First-principles data

Task: estimate the DFT (PBEsol) result for Rb2MnTe2 (rubidium manganese telluride) (space group Ibam, #72) (at 4 GPa) (remark: doubtful).
Answer: electron band mass 4.32 m_0

Q: What does rev-vdW-DF2 give for Br2GeLa2 (space group R-3m, #166) (on the lattice of La2GeI2)?
A: The electron band mass is 0.46 m_0.

Q: What does DFT (PBEsol) give for Ba2TiPbO6 (barium titanium lead oxide) (space group Amm2, #38) (-1.5% uniaxial strain along [100])?
A: The electron band mass is 0.79 m_0.

Q: What does WC give for YScInN3 (space group P3m1)?
A: The electron band mass is 0.47 m_0.

Q: What does PW91 give for CdCs2O6Se2 (space group R-3m, #166)?
A: The electron band mass is 0.61 m_0.

Task: estimate the DFT (PBEsol) result for Al2GeSiO7 (space group Cm).
Answer: electron band mass 0.44 m_0

Task: estimate the PBE+D3(BJ) result for K2CdH2Br2 (space group P4/mmm).
Answer: electron band mass 0.45 m_0

Q: What does LAK give for TiSnS2Se2 (space group P3m1) (remark: doubtful: the gap is so narrow that the bands may be inverted)?
A: The electron band mass is 0.97 m_0.

Q: What does DFT (PBE) give for layered perovskite dirubidium manganese tetrafluoride?
A: The electron band mass is 0.49 m_0.

Q: What does DFT (PBE) give for W2MoO9 (tungsten molybdenum oxide) (space group Cmmm, #65) (+2% biaxial strain in the (010) plane) (remark: doubtful: the gap is so narrow that the bands may be inverted)?
A: The electron band mass is 0.23 m_0.

Task: estimate the DFT (PBE) result for calcite-type magnesium carbonate.
Answer: electron band mass 1.17 m_0

Q: What does DFT (r2SCAN) give for BCuO2 (space group P21/c, #14)?
A: The electron band mass is 1.19 m_0.

Q: What does mBJ give for Li2SrSiO4 (space group P3121) (+3.38% shear strain between [11-20] and [1-100])?
A: The electron band mass is 0.71 m_0.

Q: What does GLLB-SC give for an atomically thin sheet of SeTeW (remark: doubtful: the result may have an error that comes from the set-up or the analysis)?
A: The electron band mass is 0.42 m_0.

Q: What does PBE+D3(BJ) give for Bi3InS3Se3 (space group R3m, #160) (-1% biaxial strain in the (001) plane)?
A: The electron band mass is 0.18 m_0.

Q: What does PW91 give for rock-salt magnesium selenide?
A: The electron band mass is 0.29 m_0.